First-principles data

[r2SCAN+D4, for the best-conducting or the mean polarisation] platinum selenide Pt₃Se₄ (R3̄m) (remark: above a zero of ε1 at 0.65 eV that is too damped to count): lowest plasmon resonance energy (max-conductivity or avg. polarization) = 20.93 eV
[r2SCAN meta-GGA] MgMnSiO₄ (Imma): TD-DFT optical penetration depth δp at λ = 30.4 nm = 22.8 nm, TD-DFT optical penetration depth δp at λ = 58.4 nm = 6.4 nm, reflectivity at 30.4 nm (TDDFT) = 0.86 %, reflectivity at 58.4 nm (TDDFT) = 15.6 %
[HSE06 hybrid DFT] Ge₅Te₆ (P3̄1c): calculated smallest valence-to-conduction band separation at the same k-point = 0.85 eV
[r2SCAN meta-GGA] intermetallic Ba₂Zn₃In₅ (Ibam), (321)-oriented surface: work function φ = 3.58 eV
[r2SCAN+rVV10] bismuth indium oxide BiInO₂ (P6₃/mmc): magnetization M = 0.00 μB per atom
[anisotropic Eliashberg theory in r2SCAN] intermetallic MgZr₃Zn₄ (I4/mmm): anisotropic Migdal–Eliashberg critical temperature Tc (r²SCAN, SOC-corrected where applicable) = 0.0 K
[r2SCAN meta-GGA] cadmium indium sulfide CdIn₂S₄ (Fd3̄m): magnetization M = 0.00 μB per atom
[r2SCANh] lithium niobite (LiNbO₂): magnetization M = 0.00 μB per atom
[r2SCAN, from the Fermi surface] Th₅SiS₄ (Immm): mean plasma frequency = 4.47 eV
[r2SCAN+rVV10] scandium tin telluride Sc₂SnTe₄ (R3̄m): shear modulus = 19 GPa, Young's modulus = 47 GPa
[r2SCAN meta-GGA] zinc indium aluminum selenide ZnInAlSe₄ (I4̄): atomic volume = 26.0 Å³/atom
[r2SCAN meta-GGA] BiSc6Se5 (C2/m): magnetization M = 0.00 μB per atom
[r2SCAN meta-GGA] intermetallic Sc₃Au₄Ga₇ (C2/m): density = 9.40 g/cm3, ΔE vs. competing phases = 36 meV atom⁻¹, energy of cohesion = 3.80 eV per atom, N(EF) = 0.30 per eV per atom
[r2SCAN meta-GGA] calcium aluminum fluoride Ca₂AlF₇ (Pnma): density = 3.12 g/cm3, ΔE vs. competing phases = 1 meV atom⁻¹, energy of cohesion = 5.48 eV per atom
[Boltzmann equation in r2SCAN+rVV10] coloradoite (HgTe): average frequency-normalised phonon linewidth at 300 K (Boltzmann transport, r2SCAN) = 10.82 %
[r2SCAN+U] BiCoO(AsO₄) (P1̄): density = 6.56 g/cm3, ΔE vs. competing phases = -15 meV atom⁻¹